DFT results

| Compound | Symmetry | Case | Theory | Remark | Result | measured |
|---|---|---|---|---|---|---|
| Br5 Cl1 Rb2 Zr1 | No. 107 | Se<sub>Cl</sub> defect, 1 in every 4 substituted | HSE06 hybrid DFT | doubtful: the cell's symmetry or starting geometry may have kept it from a lower structure | calculated largest eigenvalue gap in the neighborhood of the Fermi level 2.499 eV; calculated energy gap between occupied and unoccupied states 0.000 eV | - |
| As1 Mn1 Mo1 | No. 216 | (110) face, film thickness 11.9 Å | r2SCAN meta-GGA | doubtful | work function Φ 4.33 eV | - |
| Mo1 S1 Se2 Te1 W1 | No. 156 | S<sub>W</sub><sup>0</sup> defect (next to 6 Se), 48-atom simulation cell | optB88-vdW | - | calculated energy gap between occupied and unoccupied states 0.000 eV | - |
| NaHgPS4 | I-4 | (100) surface, 15.9 Å film | HSE06 hybrid DFT | doubtful: the cells may differ in a second way, such as a distortion that only some of them made, so their differences needn't come from the stated change | calculated direct gap E<sub>g</sub>,dir 3.434 eV | - |
| Ag1 Cs2 F4 | No. 139 | (100) face, film thickness 11.1 Å | optPBE-vdW | doubtful: it includes the strain energy of another functional's geometry | specific surface energy 0.35 J m-2 | - |
| CaCo2P2 | P3221 | As substituting for P, 5.56% As | HSE06 hybrid DFT | - | unit-cell parameter a 6.299 angstrom; c-axis lattice parameter 6.533 angstrom; average distance from the impurity site to the 4 nearest atoms 2.265 angstrom; volume change per atom 0.729 % | - |
| In3 O6 Sn2 Ti1 | No. 12 | - | DFT (PBEsol) | - | atomic volume 15.1 Å3/atom | - |
| Sn1 Te2 Y3 | No. 71 | - | HSE06 hybrid DFT | - | mean density of states in a window of roughly ±0.4 eV centred on E<sub>F</sub> 0.282 states/eV per atom | - |
| Cd5S3Te2 | R3m | I substituting for S (site 2 of 3), 1 in 12 | HSE06 hybrid DFT | doubtful | substitution energy E<sub>sub</sub> 1.09 eV | - |
| Al4 Cu1 Ni4 Pt1 | No. 38 | (010) face, film thickness 3.8 Å | r2SCAN meta-GGA | - | work function Φ 4.67 eV | - |
| Al2 Co3 Rh3 | No. 6 | - | DFT (PBEsol) | - | magnetic moment per atom 0.69 μB per atom | - |
| VZn5Pt3 | Imm2 | - | DFT (PBEsol) | doubtful: the cell and its end members may not have kept one structure | ΔH<sub>mix</sub> relative to VZn<sub>8</sub> (I4/mmm) and VPt<sub>8</sub> (I4/mmm) -290.9 meV atom⁻¹ | - |
| Hf5Zr3N8 | P2/m | - | DFT (PBEsol) | - | formation enthalpy -1.99 eV per atom | - |
| Al2 B4 N5 P1 | No. 146 | free-standing 2D crystal, N = 2 layers | r2SCAN meta-GGA | - | calculated direct gap E<sub>g</sub>,dir 1.383 eV | - |
| Li2 N5 Ta3 | No. 12 | Nb<sub>Ta</sub> defect (site 2 of 3), Nb doping level: 16.7% | DFT-LDA | - | mean density of states in a window of roughly ±0.4 eV centred on E<sub>F</sub> 0.162 states/eV per atom | - |
| Ta2NbMo8 | C2/m | - | PET-OMat-S (machine-learned potential) | - | lowest zone-center optical phonon frequency (negative if imaginary) 105.1 1/cm | - |
| Pt2Ni4Al5Ga | I4mm | close pair | WC | - | mean density of states in a window of roughly ±0.4 eV centred on E<sub>F</sub> 0.407 states/eV per atom | - |
| C2 Cr1 Mo3 N2 | No. 156 | V<sub>Mo</sub><sup>0</sup> defect (next to 6 C), 32-atom cell, μ<sub>i</sub> = μ<sub>i</sub>(pure element) | LAK | doubtful: it includes the strain energy of another functional's geometry | formation enthalpy 3.43 eV | - |
| TaSi2C3 | I-4m2 | - | DFT (PBEsol) | - | mean density of states in a window of roughly ±0.2 eV centred on E<sub>F</sub> 0.358 states/eV per atom; Voigt–Reuss–Hill shear modulus 80.59 GPa; Young's modulus (Voigt–Reuss–Hill average) 214.6 GPa; C<sub>11</sub> 395.3 GPa; C<sub>12</sub> 78.40 GPa; C<sub>13</sub> 160.5 GPa | - |
| Al1 Au2 Hf3 | No. 227 | V<sub>Al</sub><sup>0</sup> defect, 24-atom cell, μ<sub>i</sub> = μ<sub>i</sub>(pure element) | r2SCAN meta-GGA | - | formation enthalpy 2.38 eV | - |
| Cu2 O4 Y1 | No. 15 | P<sub>O</sub> defect, 1 in every 16 substituted | r2SCAN meta-GGA | - | unit-cell parameter a 8.062 angstrom; cell length b 9.689 angstrom; c-axis lattice parameter 5.770 angstrom; average distance from the impurity site to the 2 nearest atoms 1.860 angstrom; volume change per atom 6.287 % | - |
| In1 Sn1 Sr2 | No. 225 | (110) face, film thickness 5.6 Å | HSE06 hybrid DFT | doubtful | mean density of states in a window of roughly ±0.2 eV centred on E<sub>F</sub> 0.608 states/eV per atom | - |
| monoclinic KLuW | - | Hf<sub>Lu</sub> defect, 1 in every 4 substituted | LAK | - | calculated largest eigenvalue gap in the neighborhood of the Fermi level 3.520 eV; calculated energy gap between occupied and unoccupied states 0.000 eV | - |
| Mo2 S1 Se1 Te2 | No. 8 | free-standing 2D crystal, N = 4 layers | rVV10 | - | hole effective mass (harmonic mean over directions) 1.595 m_e | - |
| C4 Sc2 Zr3 | No. 12 | (001) face, film thickness 14.1 Å | DFT (PBEsol) | - | specific surface energy 1.50 J m-2 | - |
| NaInP | C2/m | neutral Na vacancy, 36-atom cell, from the pure elements | HSE06 hybrid DFT | doubtful: it includes the strain energy of another functional's geometry | formation enthalpy 1.52 eV | - |
| H2 Ra2 Te1 | No. 139 | - | DFT (PBEsol) | - | C<sub>44</sub> 16.86 GPa; ν<sub>VRH</sub> 0.274; longitudinal sound speed in the polycrystalline material 2.786 km s⁻¹; v<sub>t</sub> (polycrystal) 1.554 km s⁻¹; Debye temperature from elastic wave velocities 169.6 K | - |
| C1 Sc1 Sn1 Zr1 | No. 187 | (11-20) face, film thickness 8.3 Å | BEEF-vdW | - | calculated band gap E<sub>g</sub> 0.00 eV | - |
| Cu1 Ga5 Ti4 | No. 83 | - | DFT (PBEsol) | - | C<sub>33</sub> 185.1 GPa; C<sub>44</sub> 96.78 GPa; ν<sub>VRH</sub> 0.268; longitudinal sound speed in the polycrystalline material 5.719 km s⁻¹; v<sub>t</sub> (polycrystal) 3.219 km s⁻¹; Debye temperature from elastic wave velocities 434.4 K | - |
| 16H polytype of cadmium(II) iodide | No. 186 | free-standing 2D crystal, thickness 1 layer | HSE06+D3 | - | calculated band gap E<sub>g</sub> 3.48 eV | bulk CdI2 (phase not stated): band gap 3.5 eV |
| Cd2 S1 Se1 | No. 160 | O<sub>i</sub><sup>0</sup> defect, 48-atom cell, μ<sub>i</sub> = μ<sub>i</sub>(pure element) | MACE-MPA-0 (machine-learned potential) | - | formation enthalpy -0.27 eV | - |
| B2 cobalt aluminide | No. 221 | Hf<sub>Al</sub> defect, 1 in every 16 substituted | DFT (PBEsol) | - | mean density of states in a window of roughly ±0.4 eV centred on E<sub>F</sub> 0.548 states/eV per atom | - |